Computed values

According to PET-MAD-S 1.6+D3(BJ) (machine-learned potential), Li3VO4 (space group P2/c) (-2% uniaxial strain along [010]) has an energy relative to the unstrained cell of 1.779 meV/atom and a uniaxial stress, positive in tension of -3.638 GPa.